DFT (PBE) predicts that an atomically thin sheet of rhombohedral InSe (indium monoselenide) in #160 (2-layer stack) has a hole eff. mass (directional harmonic avg.) of 2.210 m_0.
r2SCAN meta-GGA predicts that tetragonal Ti2SnZrPb2Sr2O12 in #107 (remark: doubtful) has a hole eff. mass (directional harmonic avg.) of 1.579 m_0.
DFT-LDA gives rock-salt RbCl in Fm-3m a hole eff. mass (directional harmonic avg.) of 1.382 m_0.
DFT (PBE) gives monoclinic Ti4N4SO in #8 (remark: doubtful) a hole eff. mass (directional harmonic avg.) of 3.451 m_0.
r²SCAN+D3(BJ) gives monoclinic In6Te2Se3S in #8 a hole eff. mass (directional harmonic avg.) of 0.255 m_0.
DFT (PBE) gives SiGe5N8 in I-4 (remark: doubtful) a hole eff. mass (directional harmonic avg.) of 1.458 m_0.
AM05 predicts that rhombohedral Al4PAs2Sb in #160 has a hole eff. mass (directional harmonic avg.) of 0.262 m_0.
DFT (PBE) predicts that alpha-cesium lead iodide has a hole eff. mass (directional harmonic avg.) of 0.154 m_0.
optB88-vdW gives an atomically thin sheet of CdI2-type hafnium diselenide (4-layer stack) a hole eff. mass (directional harmonic avg.) of 0.194 m_0.
DFT (PBE) gives an atomically thin sheet of monoclinic Pt2HfS6 in #12 (layer number N = 1) (remark: doubtful) a hole eff. mass (directional harmonic avg.) of 2.733 m_0.
mBJ gives YLuGe2O7 in C2 (remark: doubtful) a hole eff. mass (directional harmonic avg.) of 4.410 m_0.
PBE+D3(BJ) predicts that monoclinic Al3In2P2As3 in #8 has a hole eff. mass (directional harmonic avg.) of 0.200 m_0.
PBE+D3(BJ) gives an atomically thin sheet of monoclinic MoW3S6Se2 in #8 (layer number N = 1) a hole eff. mass (directional harmonic avg.) of 0.482 m_0.
DFT-LDA gives monoclinic Sn2Ge2Se2TeS in #6 a hole eff. mass (directional harmonic avg.) of 0.226 m_0.
revPBE predicts that monoclinic AlGaSc2S6 in #8 has a hole eff. mass (directional harmonic avg.) of 0.561 m_0.
DFT-LDA gives monoclinic PbSnGe2Se4 in #6 a hole eff. mass (directional harmonic avg.) of 0.329 m_0, a G_Hill of 23.23 GPa, a Young's modulus (Voigt–Reuss–Hill average) of 58.71 GPa, a largest normal-mode wavenumber at the simulation cell's Brillouin-zone center of 221.5 cm^-1, a ΔH_mix relative to SnGeSe2 (Pmc21) and PbGeSe2 (Pmc21) of 1.458 meV per atom and a polycrystalline Poisson's ratio ν (Hill average) of 0.264.
DFT-LDA gives triclinic CdZn3Se4O12 in #2 a hole eff. mass (directional harmonic avg.) of 1.978 m_0 and a ΔH_mix relative to CdSeO3 (Pnma) and ZnSeO3 (Pnma) of 7.407 meV per atom.
PBE+D3(BJ) gives an atomically thin sheet of tetradymite-type Sb2SeTe2 (layer number N = 1) (remark: doubtful) a hole eff. mass (directional harmonic avg.) of 0.225 m_0.
GFN1-xTB (tight binding) gives an atomically thin sheet of PtZr2Se2S4 a hole eff. mass (directional harmonic avg.) of 0.759 m_0.
vdW-DF-C09 gives trigonal Zn5MgS3Te3 in #157 a hole eff. mass (directional harmonic avg.) of 0.275 m_0 and a ΔH_mix relative to Mg2STe (P3m1) and Zn2STe (P3m1) of 26.83 meV per atom.
DFT-LDA predicts that rhombohedral ZnGeHfSnO6 in #146 has a hole eff. mass (directional harmonic avg.) of 2.338 m_0.
r²SCAN+D3(BJ) predicts that an atomically thin sheet of FeOCl-type zirconium nitride bromide (layer number N = 1) has a hole eff. mass (directional harmonic avg.) of 0.531 m_0.
r²SCAN+D3(BJ) gives an atomically thin sheet of monoclinic HfSSe in #12 (3-layer stack) a hole eff. mass (directional harmonic avg.) of 0.207 m_0.
DFT (PBEsol) predicts that rhombohedral Sn2RbKO3 in #166 has a hole eff. mass (directional harmonic avg.) of 0.193 m_0, a G_Hill of 21.96 GPa, a Young's modulus (Voigt–Reuss–Hill average) of 52.30 GPa, a C11 of 80.68 GPa, a C12 of 22.85 GPa and a C13 of 4.94 GPa.